Simulation summary

Sr3Ga2O5Cl2 (I4/mmm) by r2SCAN meta-GGA → share of O p in the valence edge 96 %
LaNiGa (Pnma) by r2SCAN meta-GGA → bulk modulus 75 GPa
TiPd2Cd (Fm-3m) by r2SCAN meta-GGA → shear modulus 31 GPa, Young's modulus 87 GPa
CaMnGa2Ge (P4/nmm) by r2SCAN meta-GGA → formation energy -0.47 eV per atom
chloryl fluoride (P1) by r2SCAN+rVV10 → volume 16.0 Å³ per atom
Na2CdSiO4 (Pmn21) by r2SCAN meta-GGA → formation energy -2.21 eV per atom
Li2MgBr4 (Cmmm) by HSE06 hybrid DFT → computed least direct gap 5.80 eV
ReNiIr (Ama2) by r2SCAN meta-GGA → volume 13.1 Å³ per atom